Calculated properties

According to r2SCAN, Hf3Mn2In (P4/mmm) has a density of electronic states at εF of 0.32 per eV per atom.